formula, system, functional, remark, result
amorphous SiO₂ film surface carrying 4.1 fluorine atoms per nm², "etch step (*O)SiF3 + H(g) → *O• + SiHF3(g) (H• breaking the last Si-O back bond, from the Si side; once the site has reacted with 2 HF), Si site, starting bonds (Å): F 1.56, F 1.57, F 1.57, O 1.60, cell 1.45 nm²", RPBE//r2SCAN+rVV10, "not checked against measurements; one patch of a glass that a learned potential made; one site of one small amorphous model; other bonds change too; the surface is metastable, as it has a lower form", "reaction energy (from the separated reactants to the separated products) 1.18 eV; reaction energy (from the separated reactants to the adsorbed products, before desorption) 1.51 eV; desorption energy of the gaseous product -0.33 eV"
"Si0.5Ge0.5(100)-(2×1), with one H on each dimer atom", "etch step (*Si)Si(OH)3 + H2O(g) → *SiH + Si(OH)4(g) (H2O breaking the last Si-Si back bond; once the site has reacted with 2 H2O), at the Si that starts bonded to O at 1.63, O at 1.64, O at 1.64 and Si at 2.35 Å, whose 2.35 Å bond breaks, 1.22 nm² cell", HSE06-D3(BJ)//r2SCAN+rVV10 with a CCSD(T) cluster correction, not checked against measurements; may include the relief of strain in an etched pit; one random arrangement of the alloy, "reaction energy (from the separated reactants to the separated products) -1.04 eV; reaction energy (from the separated reactants to the adsorbed products, before desorption) -1.54 eV; desorption energy of the gaseous product 0.50 eV"
the reaction Al(CH3)3Cl* + Cu* → Al(CH3)2Cl* + Cu(CH3)* on Al/Cu-terminated θ-CuAl2(101), -, RPBE//rev-vdW-DF2, this method puts whole depositions too far uphill, reaction energy (each species adsorbed separately) -0.29 eV
"SiH₂Cl₂* → SiHCl₂* + H*, Ni/Si-terminated NiSi(111), 1.9 Me-amd nm⁻² precoverage", "1.54 nm² cell, Me-amd: N,N'-dimethylacetamidinate", optB88-vdW//rev-vdW-DF2, "not checked against measurements; an adsorbed state may be short-lived; the layer rearranges into a higher form than its reference, and a lower one may exist; the search may have missed a lower arrangement of the layer", reaction energy (each species adsorbed separately) -1.09 eV
pristine Rh(111) surface, "reaction Cl* + AlMe2* → AlMe2Cl (ligand's removal by a reducing agent's fragment; following AlMe2Cl → AlMe2* + Cl*; the grafted Al is bonded to three Rh of the surface), surface cell area 0.99 nm²", r2SCAN+rVV10, not checked against measurements; r2SCAN+rVV10's magnetism here may be an artefact, "reaction energy (to the separated products) 2.58 eV; reaction energy (to the adsorbed products, before desorption) 0.12 eV; desorption energy of the gaseous product 2.46 eV"
HI decomposition (HI* → H* + I*) over Br-modified Mo(110) with 6.2 Br adatoms per nm², 1.12 nm² surface supercell, rev-vdW-DF2, not checked against measurements, reaction energy (each species adsorbed separately) -2.21 eV
clean Si(001)-2×1, "reaction Si3H8(g) → SiH(SiH3)2* + H* (dissociative adsorption) at facing atoms of two dimer rows (bare Si and bare Si), 2.36 nm² cell", rev-vdW-DF2//r2SCAN+rVV10, "not checked against measurements; a state with two lone dangling bonds may have a lower, spin-polarized form", reaction energy (from the separated reactants to the product) -2.09 eV
clean (2×2)-reconstructed GaAs(111)B surface, "reaction H2O(g) → OH* + H* (dissociative adsorption) at two atoms of one trimer (bare As and bare As), surface cell area 1.66 nm²", ωB97M-V//r2SCAN+rVV10, not checked against measurements; other bonds change too, reaction energy (from the separated reactants to the product) 1.88 eV
surface reaction CH₃CH(CH₂)OH_ads → CH₃C(CH₂)OH_ads + H_ads on single-crystal Pt(111), -, RPBE//rev-vdW-DF2, not checked against measurements, reaction energy (each species adsorbed separately) -0.17 eV
a-Al₃O₃N, "reaction Al-O + H2 → Al-H + H-O of one molecule with one Al-O bond, avg. over 3 typical bond sites", r2SCAN+rVV10, this method missed its lab check on reaction energies; a learned potential made the glass; the search is unsure in glasses with a metal; at some sites the attacked bond doesn't fully break, "reaction energy (from the free gas and the empty glass, negative if favourable) 2.09 eV"
reaction IrCp(CO)2* + O* → IrCp(CO)* + CO2* on Ir(100), -, r2SCAN+rVV10//rev-vdW-DF2, "this method puts whole depositions too far uphill; an adsorbate's ring lies on the surface, and has nearly left its metal", reaction energy (each species adsorbed separately) 0.38 eV
surface reaction AlCl₂F* → AlCl₂* + F* on aluminum-terminated D023-ZrAl₃(110), -, RPBE//rev-vdW-DF2, this method puts whole depositions too far uphill, reaction energy (each species adsorbed separately) 0.21 eV
the reaction CH3CHCHC(CH3)O* → CH3CCHC(CH3)O* + H* on Al-terminated NiAl(100), -, optB88-vdW//rev-vdW-DF2, not checked against measurements, reaction energy (each species adsorbed separately) -0.04 eV
pristine Co(0001) surface, "reaction WCl4* → WCl3* + Cl* (further dissociation; following WCl5 → WCl4* + Cl*; the grafted W is bonded to four Co of the surface), surface cell area 0.84 nm²", rev-vdW-DF2//r2SCAN+rVV10, not checked against measurements, "reaction energy -0.18 eV; reaction energy (to the product, at the best site found) -0.21 eV"
splitting of surface-bound SiBr₂I₂ into surface-bound SiBrI₂ and one bromine adatom on the molybdenum/silicon-terminated (110) face of tetragonal MoSi₂, -, rev-vdW-DF2, not checked against measurements, reaction energy (each species adsorbed separately) -0.79 eV
"hydroxylated anatase TiO₂(001), OH_t density = 4.7 nm⁻² (t = terminal)", "reaction O-H* + TiI4 → O-TiI3* + HI (first ligand exchange), surface cell area 1.28 nm²", RPBE//r2SCAN+rVV10, not checked against measurements, "reaction energy (from the separated reactants to the separated products) 0.52 eV; reaction energy (from the separated reactants to the separated products, at the best site found) 0.41 eV; reaction energy (from the separated reactants to the adsorbed products, before desorption) 0.63 eV; desorption energy of the gaseous product -0.11 eV"
decomposition of chemisorbed or physisorbed Hf(NH₃)Cl₃ to surface-bound Hf(NH₃)Cl₂ and Cl on Hf/N-terminated HfN(100), -, r2SCAN+rVV10//rev-vdW-DF2, this method puts whole depositions too far uphill, reaction energy (each species adsorbed separately) -0.03 eV
dissociation of adsorbed HF into adsorbed F and H on Al-terminated RuAl(100) precovered with 14.9 F per nm², 1.07 nm² surface supercell, RPBE//rev-vdW-DF2, "not checked against measurements; the surface itself rearranges; the layer rearranges into a higher form than its reference, and a lower one may exist", reaction energy (each species adsorbed separately) -0.31 eV
hydrogenated amorphous silicon (a-Si:H) containing 10% hydrogen (H₁₂Si₁₀₈ supercell), "reaction Si-H + HBr → Si-Br + H2 of one molecule with one Si-H bond, single Si–H bond (1.49 Å) chosen for a low TS energy, attacked Si with neighbours H at 1.49, Si at 2.32, Si at 2.32, Si at 2.35 Å, leaving H with 1 Si neighbours", r2SCAN on r2SCAN+rVV10 geometries, the same calculation in r2SCAN+rVV10 missed its lab check on reaction energies; a learned potential made the glass; some cells of the glass have a lower form, "reaction energy (from the free gas and the empty glass, with the by-product removed to the gas, negative if favourable) -0.18 eV"
otherwise hydrogen-terminated Ge(001) 2x1 surface, "reaction SnCl3* + H* → SnCl2* + HCl(g) (elimination from an adsorbed fragment; the group's Cl leaves with the other site's H) at the two atoms of one dimer (Ge-SnCl3 and Ge-H), surface cell area 2.56 nm²", HSE06-D3(BJ)//r2SCAN+rVV10, not checked against measurements; the path's product lies well above the lowest; the surface rearranged as it relaxed, "reaction energy (to the separated products) 2.22 eV; reaction energy (to the adsorbed products, before desorption) 1.99 eV; desorption energy of the gaseous product 0.23 eV"
"reaction of adsorbed Al(CH₃)₂Cl with adsorbed CuI to form adsorbed Al(CH₃)₂ClI and an adsorbed copper atom on Al/Cu-terminated η2-CuAl(001), with cell axes ordered b < c < a", -, r2SCAN+rVV10//rev-vdW-DF2, this method puts whole depositions too far uphill, reaction energy (each species adsorbed separately) 0.96 eV
SiH₂I₂(ads) → SiH₂I(ads) + I(ads) on Si-terminated NbSi₂(101̄2) at an I precoverage of 5.2 nm⁻², 1.53 nm² surface supercell, RPBE//rev-vdW-DF2, not checked against measurements; the surface itself rearranges; an adsorbed state may be short-lived, reaction energy (each species adsorbed separately) -0.64 eV
amorphous Si3N4 with 4.3 NH2 and 4.3 NH per nm², "reaction NH2* + H2S → SH* + NH3 (surface group's replacement), 1.16 nm² surface cell", r2SCAN+rVV10, not checked against measurements; its edge-sharing tetrahedra may be unusually reactive; one patch of a glass that a learned potential made, reaction energy (from the separated reactants to the separated products) -0.05 eV
amorphous SiBCN with 8% H (modelled as Si28B24N54C8H10), "reaction B-C + CH3OH → B-OCH3 + H-C of one molecule with one B-C bond, at one 1.53 Å bond picked for a low transition state, with the attacked B bonded to 2 N and 1 C, and the leaving C to 2 B and 2 Si at angles of 86°, 113° and 129° to the bond", rev-vdW-DF2 on r2SCAN+rVV10 geometries, the same calculation in r2SCAN+rVV10 missed its lab check on reaction energies; the glass is a bond-switching model; this glass's gap and easiest reactions may be those of defects, "reaction energy (from the free gas and the empty glass, negative if favourable) -0.36 eV"